Within DFT (LDA), HfTaTi2Se8 in C2/m is found to have a computed electronic band gap of 0.0 eV.
Within DFT (r2SCAN), Hf5Co2Pt in Fmmm is found to have a DOS within ~0.4 eV of EF of 0.973 states/eV per atom.
A neutral Ge vacancy (next to 1 Ge, 1 Rh and 7 Y) in Y3RhGe3 in P-1 (28-atom cell, from the pure elements) was studied in r2SCAN+rVV10+SOC (remark: doubtful: it includes the strain energy of another functional's geometry), where its formation enthalpy equals 3.3 eV.
Within PET-OMAD-S (machine-learned potential), the In₃CuLa(100) surface in I4mm (6.8 Å thick layer) is found to have a surface energy per unit area of 0.8 J/m2.